Simulation summary

a bilayer of α-In2Se3 (fourfold side up) on α-In2Se3 (fourfold side down) in AbBcA BaCcB stacking, at -2% biaxial strain, sites lettered from the bottom, anions in capitals by r2SCAN+rVV10 (remark: not checked against measurements; a layer's own planes slip at some shifts, so it may keep its form only by symmetry) => interlayer distance between facing atomic planes 3.114 Å, dipole potential step (upper vacuum relative to lower vacuum) 16.1 mV, rigid-layer shear mode frequency 11.7 1/cm, ω_LBM (rigid layers) 21.1 1/cm, ⟨φ⟩_top − ⟨φ⟩_bottom (layer averages of the electrostatic potential at the atoms) 15.8 mV, sheet density of electrons donated by the lower layer to the upper layer -0.53 ×10¹² cm⁻²